DFT results

At the r²SCAN+rVV10//rev-vdW-DF2 level, Ti(N(CH3)2)2Cl2 + AlCl2 → Ti(N(CH3)2)2Cl + AlCl3 (all species adsorbed on γ-TiAl(110), Al termination) (remark: the same calculation in rev-vdW-DF2 missed its lab check; the slab's lower magnetic state isn't used) shows an activation barrier from the separately adsorbed reactants of 0.49 eV.
According to r²SCAN+rVV10//rev-vdW-DF2, the SiCH3* + H* -> CH4* + Si* step on the Co(0001) slab (remark: the same calculation in rev-vdW-DF2 missed its lab check) has an activation barrier from the separately adsorbed reactants of 2.32 eV.
According to optB88-vdW//rev-vdW-DF2, the reaction Mo(CH2CHCH2)Cp(CO)2* + H* → MoCp(CO)2* + CH3CHCH2* on Mo(321) (remark: the same calculation in rev-vdW-DF2 missed its lab check; the saddle is only one stage's, and another may be higher; a lower path, on which other bonds change too, may exist; the barrier may be far too high, as the path may not begin at the reactant's lowest pose; DFT didn't follow the whole path) has an activation barrier from the separately adsorbed reactants of 1.84 eV.
At the optB88-vdW//rev-vdW-DF2 level, the reaction RuH2* + H* → RuH* + H2* on Ru(0001) (remark: the same calculation in rev-vdW-DF2 missed its lab check) shows an activation barrier from the separately adsorbed reactants of 1.00 eV.
According to r²SCAN+rVV10//rev-vdW-DF2, the reaction Ta(N(CH3)2)2* + H* → Ta(N(CH3)2)* + HN(CH3)2* on Al-terminated Al3Ta(110) (remark: the same calculation in rev-vdW-DF2 missed its lab check; the saddle is only one stage's, and another may be higher; DFT didn't follow the whole path) has an activation barrier from the separately adsorbed reactants of 1.26 eV.
At the rev-vdW-DF2 level, the reaction Rh(CH3)(PF3)2* + H* → Rh(PF3)2* + CH4* on the Rh(211) surface (remark: this method missed its lab check; the barrier may be far too high, as the path may not begin at the reactant's lowest pose) shows an activation barrier from the separately adsorbed reactants of 0.92 eV.
At the r²SCAN+rVV10//rev-vdW-DF2 level, the reaction Ni(tmeda)Cl2* + BH2* → Ni(tmeda)Cl* + BH2Cl* on Ni(111) (tmeda: tetramethylethylenediamine) (remark: the same calculation in rev-vdW-DF2 missed its lab check; the path may rise further; the barrier may be far too high, as the path may not begin at the reactant's lowest pose; only an estimate, as no saddle converged) shows an activation barrier from the separately adsorbed reactants of 0.28 eV.
According to optB88-vdW//rev-vdW-DF2, the reaction Cu(hfac)* + H* → Cu* + Hhfac* on Cu(111) (Hhfac: hexafluoroacetylacetone (enol), hfac: hexafluoroacetylacetonate) (remark: the same calculation in rev-vdW-DF2 missed its lab check; the saddle has no imaginary mode on a rigid slab; the saddle is only one stage's, and another may be higher; DFT didn't follow the whole path) has an activation barrier from the separately adsorbed reactants of 1.15 eV.